GaAl3P4 (P-43m), Na on Ga's site, an ordered alloy by DD-RSH-CAM => maximum stable charge state 1 e, minimum stable charge state -2 e
non-crystalline ZnSnO<sub>3</sub>, reaction Zn-O + H2O → Zn-OH + H-O of one molecule with one Zn-O bond, lowest value found among bonds of this type by r2SCAN+rVV10 (remark: this method missed its lab check on reaction energies; a learned potential made the glass; the search is unsure in glasses with a metal; the attacked bond doesn't fully break) => overall reaction energy from the free gas molecule and guest-free glass to the product (negative if downhill) -0.42 eV
wurtzite AlN (P63mc), Ce on Al's site, neutral, 1 unpaired electron, 1e20 defects/cm³, averaged over directions by PBEsol (partly with r2SCAN force constants) + T-matrix and Boltzmann transport (remark: the same calculation in r2SCAN missed its lab check; leaves out scattering by the defect's spin or reorientation; sensitive to a small gap between the defect's levels) => lattice contribution to thermal conductivity at 300 K including boundary scattering with L<sub>b</sub> = 20 nm 27.0 W/m·K, lattice contribution to thermal conductivity at 300 K including boundary scattering with L<sub>b</sub> = 100 nm 52.6 W/m·K, lattice contribution to thermal conductivity at 300 K including boundary scattering with L<sub>b</sub> = 1000 nm 75.0 W/m·K
indium arsenide (InAs), interstitial Al (Al<sub>i</sub>), charge state +3 by r2SCAN + T-matrix (remark: not checked against measurements; the defect's scattering is probably a little low; a charged defect's resonance can depend on the cell's size; the host's gap nearly or wholly closes in this functional) => lowest resonance frequency in phonon scattering from the phase shifts, including broad resonances 2.3 THz
second transition state in the aqueous cleavage of the Si-N bond of SiCl(OH)2-NHSiH3 (a cluster model of nitride with leftover Cl) by HF with H3PO4, 3 further explicit waters, etchant at 1 mol/L, its parts already together, associative path; at this point: H transfer by B3LYP-D4/C-PCM => Si–N(leaving group) distance 1.791 Å, magnitude of the imaginary wavenumber 843 cm⁻¹
boron nitride (BN) (F-43m), Mg-vacancy pair (Mg<sub>B</sub>–V<sub>N</sub>), lowest-energy configuration for each charge state by DFT-HSE06 (remark: not checked against measurements) => defect relaxation volume for q = 0 5.8 Å³, formation energy sensitivity to equibiaxial tensile strain in the (001) plane for the defect with charge 0, ∂E<sub>form</sub>/∂ε -228 meV/%, minimum ∂E<sub>form</sub>/∂ε over orientations, uniaxial tension along [110] with lateral relaxation, charge state 0 -129 meV/%, rate of change of the formation energy with uniaxial-stress tensile strain along [110], q = 0, highest value over orientations -102 meV/%
carbon (C) (Fd-3m), interstitial copper at an intrinsic stacking fault on the (111) plane, charge state +1, relative to its most stable bulk site by r2SCAN (VASP) (remark: not checked against measurements) => site energy at 11.2 Å from the fault center with 10 C neighbors 0.019 eV
a-InZnO (In:Zn = 5:1), O atom (bonded to 3 In; 2.98 Å from the defect) at an O vacancy holding one H (charge +1; as H on metal; the missing O was bonded to 2 In and 2 Zn; nearest metals Zn at 1.9 Å, In at 2.2 Å, In at 2.3 Å, Zn at 2.7 Å and In at 3.8 Å) by HSE06 on r2SCAN geometries (remark: such values missed their lab check; a learned potential made the glass) => C_Q (e²qQ/h) of ¹⁷O 5.40 MHz